Q: What does r2SCAN with HSE06 band edges give for $\mathrm{As_{Y}}$ in rhombohedral YOF?
A: The zero phonon line (electron capture at charge +2) is 3.96 eV, the relaxation energy (electron capture at charge +2) is 2.32 eV, the mean phonon energy (electron capture at charge +2) is 63 meV, the lower bound on the Huang Rhys factor (electron capture at charge +2) is 36.5, the classical barrier to nonradiative capture (electron capture at charge +2) is 0.29 eV and the emission width at 300 K (electron capture at charge +2) is 0.98 eV.

Task: estimate the r2SCAN with HSE06 band edges result for $\mathrm{Sb_{Li}}$ in ferroelectric TaLiO$_{3}$.
Answer: zero phonon line (hole capture at charge +2) 2.82 eV, relaxation energy (hole capture at charge +2) 1.19 eV, mean phonon energy (hole capture at charge +2) 57 meV, lower bound on the Huang Rhys factor (hole capture at charge +2) 20.9, classical barrier to nonradiative capture (hole capture at charge +2) 0.55 eV and emission width at 300 K (hole capture at charge +2) 0.69 eV